{"compound": "HfZrO4", "space_group": "Pc, #7", "system": "Hf-site vacancy (V_Hf), total magnetization (μB): 0 for q = -2, 1 for q = -3, metastable minimum for q = -3", "method": "HSE06 hybrid DFT", "remark": "one charge is never the lowest (negative U)", "transition level above valence band (-2/-3) [eV]": 2.17, "transition level below conduction band (-2/-3) [eV]": 3.45}
{"compound": "titanium occupying aluminum sites at a Σ7 (321)/[-111] symmetrical tilt boundary in NiAl with the CsCl structure", "system": "areal solute density 1.09 atoms/nm²", "method": "r2SCAN + Landauer transport", "remark": "this method missed its lab check on pure metals' clean boundaries; may not be converged", "specific resistance added to the clean boundary's [fΩ m²]": 0.153, "specific resistance [fΩ m²]": 0.892, "mean electron reflection probability [%]": 48.2, "Landauer conductance per area [×10¹⁵ S/m²]": 0.5403}
{"compound": "metathesis reaction SiCl2(CH2CH3)2 + Zn(C2H5)2 → SiCl(CH2CH3)3 + Zn(C2H5)Cl in the gas phase", "method": "ωB97M-V//ωB97X-D3(BJ)", "Eckart tunneling factor at the highest transition state (100 °C)": 1, "Eckart tunneling factor at the highest transition state (200 °C)": 1, "Eckart tunneling factor at the highest transition state (300 °C)": 1, "Eckart tunneling factor at the highest transition state (400 °C)": 1}
{"compound": "Zn migration along the Σ9 (114)[1-10] symmetric tilt GB of bcc Mo", "method": "RPBE", "remark": "the same calculation in r2SCAN missed its lab check", "segregation energy from its most stable site in bulk Mo (negative if bound) [eV]": -0.56}
{"compound": "beta-Ga2O3", "space_group": "C2/m", "system": "Li on Ga's site next to Li on Ga's site, charge 0, on the Ga site with 4 O at 1.84 to 1.87 Å, atom: O with 1 O at 1.50 Å, 2 Ga at 1.96 to 2.14 Å and 1 Li at 2.05 Å, 2.1 Å from the defect", "method": "HSE06 ΔSCF on r2SCAN geometries", "remark": "such values missed their lab check", "core-level O 1s binding-energy shift (relative to the same site in the perfect crystal) [eV]": 2.49, "core-level O 1s binding-energy shift (relative to the mean over O's sites in the perfect crystal) [eV]": 2.62}
{"compound": "Si(110), with one H on each top Si atom, then modified (H replaced by F: 0.8 per nm²)", "system": "recoil ejection of F from the surface, kick along the outward normal to the F atom, which has 1 F-Si bond to the surface and is outermost, 1.25 nm² cell at 0 K", "method": "RPBE on r2SCAN geometries", "remark": "the same calculation in r2SCAN missed its lab check on differences between elements' cohesive energies", "frozen-atom removal energy (to take neutral F far away with every atom frozen) [eV]": 5.57}
{"compound": "a-GaZnO (Ga:Zn = 1:2)", "system": "Ga atom (bonded to 4 O; 3.72 Å from the defect) at an O vacancy (charge +2; the missing O was bonded to 1 Ga and 3 Zn; nearest metals Zn at 2.3 Å, Zn at 2.4 Å, Zn at 2.7 Å, Ga at 3.0 Å and Ga at 3.5 Å)", "method": "LAK on r2SCAN geometries", "remark": "such values missed their lab check; a learned potential made the glass", "quadrupole coupling C_Q of ⁷¹Ga [MHz]": -20.0}
{"compound": "interstitial O near the interface of amorphous HfO2 on amorphous SiO2", "system": "3.4 Å into the amorphous HfO2 from interface 2, bonded to 2 O at charge +2, bonded to 4 Hf at charge -2", "method": "HISS", "remark": "one site in one model; a metastable level in HSE06; includes a wider rearrangement of the stack; the defect moves or rebonds away from this site; the same calculation in HSE06 missed its lab check", "transition level above valence band of amorphous HfO2 (-1/-2) [eV]": 2.13}
{"compound": "hexagonal La2O3", "space_group": "P-3m1, #164", "system": "N–H defect pair (N_O–H_i), charge +1, spin 1/2, on the O site with 6 La at a mean 2.73 Å, about C1 symmetry, nucleus: O with 4 La at 2.39 to 2.49 Å and 1 H at 2.41 Å, 3.02 Å from the atom with the most spin", "method": "r2SCAN on HSE06 geometries", "remark": "this charge is never the stable one; in a test radical the isotropic part was over 25% off the all-electron value", "isotropic ¹⁷O hyperfine coupling a [MHz]": -6.26, "axial ¹⁷O hyperfine coupling b (A∥ = a + 2b) [MHz]": -5.96}
{"compound": "SiH2I2 adsorbed on Si-terminated PtSi(011) (axes b < a < c) precovered with 15.8 Si per nm²", "system": "1.58 nm² cell", "method": "r2SCAN+rVV10//rev-vdW-DF2", "remark": "the same calculation in rev-vdW-DF2 missed its lab check on clean surfaces; the search may have missed a lower arrangement of the layer; it binds differently on the clean surface", "change in adsorption energy from the clean surface (positive if weaker) [eV]": 0.02}
{"compound": "the reaction Rh(acac)(cod)* → Rh(acac)* + cod* on Rh(211) precovered with 7.9 O per nm²", "system": "1.78 nm² cell, acac: acetylacetonate, cod: 1,5-cyclooctadiene", "method": "harmonic transition-state theory on r2SCAN+rVV10//rev-vdW-DF2", "remark": "the same calculation in rev-vdW-DF2 missed its lab check on clean surfaces' barriers; the surface itself rearranges; any barrier to entering the layer is left out; DFT didn't follow the whole path; the slab's lower magnetic state isn't used; may be too fast, as any rise to the separated fragments isn't counted", "log10 of the reaction probability per collision from the gas (300 °C, if the layer doesn't block it)": -0.4}
{"compound": "amorphous InGaZnO_x (In/Ga/Zn molar ratio 3/1/1)", "system": "O atom (bonded to 2 In and 2 Ga; 2.91 Å from the defect) at interstitial H (charge +1; as a hydroxyl; nearest metals Ga at 2.4 Å, Zn at 2.4 Å, Zn at 2.7 Å, In at 3.0 Å and In at 3.2 Å)", "method": "LAK on r2SCAN geometries", "remark": "such values missed their lab check; a learned potential made the glass", "quadrupole coupling C_Q of ¹⁷O [MHz]": 2.52}
{"compound": "CH2 adsorbed on Si-terminated MnP-type RhSi(011) (axes b < a < c) precovered with 8.8 CH3 per nm²", "system": "1.58 nm² cell", "method": "r2SCAN+rVV10//rev-vdW-DF2", "remark": "the same calculation in rev-vdW-DF2 missed its lab check on clean surfaces; the layer has a lower arrangement that the search missed; the search may have missed a lower arrangement of the layer", "formation energy (against CH4(g) and H2(g)) [eV]": 1.69}
{"compound": "reaction Mo(N(CH3)2)4(NH)* + H* → Mo(N(CH3)2)3(NH)* + HN(CH3)2* on Mo/N-terminated β-Mo2N(001)", "method": "harmonic transition-state theory on r2SCAN+rVV10//rev-vdW-DF2", "remark": "the same calculation in rev-vdW-DF2 missed its lab check on barriers", "log10 of the forward rate constant in s⁻¹ (200 °C, per site at unit coverages)": -1.2, "log10 of the forward rate constant in s⁻¹ (300 °C, per site at unit coverages)": 1.4, "log10 of the forward rate constant in s⁻¹ (400 °C, per site at unit coverages)": 3.2, "log10 of the backward rate constant in s⁻¹ (300 °C, per site at unit coverages)": -6.0}
{"compound": "atomic H on the Ti(0001) surface", "system": "1.9 H atoms/nm², most stable site", "method": "RPBE on rescaled rev-vdW-DF2 geometries", "remark": "the same calculation in rev-vdW-DF2 missed its lab check on pure metals; magnetic, but relaxed without spin", "adsorption energy (H taken from gaseous ½ H2, negative if exothermic) [eV]": -0.97}
{"compound": "a-GaZnO (Ga:Zn = 1:1)", "system": "O atom (neighbours Ga at 1.88 Å (which has 4 O), Ga at 1.89 Å (4 O), Zn at 1.92 Å (4 O)), pristine, quenched model 6, 1 eV broadening, energies calibrated against the measured ZnO peak", "method": "r2SCAN with half a core hole", "remark": "not checked against measurements; a learned potential made the glass", "peak cross-section of the O K-edge absorption (1st of 3 peaks) [Mb]": 1.11, "peak cross-section of the O K-edge absorption (2nd of 3 peaks) [Mb]": 1.24, "peak cross-section of the O K-edge absorption (3rd of 3 peaks) [Mb]": 0.76}